| crystal | symmetry | system | functional | remark | result | experimental value |
|---|---|---|---|---|---|---|
| Au5Cr | Cmmm, No. 65 | -0.75% (001) biaxial strain | r2SCAN+rVV10 | - | density of states within about 0.4 eV of the Fermi level 0.315 states/eV per atom; largest spin moment on one atom 3.948 μB | - |
| SnAuPd2Ag2 | P1, No. 1 | - | PBEsol | - | density of states within about 0.4 eV of the Fermi level 0.333 states/eV per atom; shear modulus (Hill average) 37.22 GPa; Young's modulus (Hill average) 103.0 GPa; highest zone-centre vibration of the computed cell 181.4 cm⁻¹; energy of mixing from Ag4AuSn and Pd4AuSn in the C2 structure -25.87 meV/atom; Poisson's ratio (Hill average) 0.384 | - |
| AlIn3AsBi3 | Pmm2, No. 25 | - | HSE06 | - | density of states within about 0.4 eV of the Fermi level 0.036 states/eV per atom; energy of mixing from Al4AsBi3 and In4AsBi3 in the Pmm2 structure 8.681 meV/atom | - |
| AlGa2N2As | P3m1, No. 156 | P = 4 GPa | LDA | - | density of states within about 0.4 eV of the Fermi level 0.142 states/eV per atom | - |
| Ca2ScWO6 | C2/m | - | LDA | - | density of states within about 0.4 eV of the Fermi level 0.359 states/eV per atom | - |
| AlNi4Ru2Ge5 | I4/mmm, No. 139 | - | PBEsol | - | density of states within about 0.4 eV of the Fermi level 0.416 states/eV per atom; shear modulus (Hill average) 52.00 GPa; Young's modulus (Hill average) 142.7 GPa; highest zone-centre vibration of the computed cell 311.9 cm⁻¹; Poisson's ratio (Hill average) 0.372; longitudinal speed of sound in a polycrystal 5.310 km/s | - |
| AuMo2 | Fmmm, No. 69 | - | vdW-DF-cx | - | density of states within about 0.4 eV of the Fermi level 0.752 states/eV per atom | - |
| LaSc2In2Ga | I4/mmm | - | LDA | - | density of states within about 0.4 eV of the Fermi level 0.699 states/eV per atom | - |
| AlW | I41/amd, No. 141 | - | r2SCAN+D3(BJ)-ATM | doubtful | density of states within about 0.4 eV of the Fermi level 0.276 states/eV per atom; energy relative to the P4/nmm structure 48.74 meV/atom | - |
| Ta2NiAl3 | P63/mmc | at 5 GPa | PBEsol | - | density of states within about 0.4 eV of the Fermi level 0.432 states/eV per atom | - |
| Ni8La2SiGe | Immm, No. 71 | - | r2SCAN | - | density of states within about 0.4 eV of the Fermi level 0.604 states/eV per atom | - |
| CuAu-I-type PdMn | - | - | HSE12s | - | density of states within about 0.4 eV of the Fermi level 0.298 states/eV per atom; largest spin moment on one atom 4.653 μB | PdMn (CuAuI type, P4/mmm): ordered moment = 4.4 μB (for Mn, 298 K, neutron diffraction) |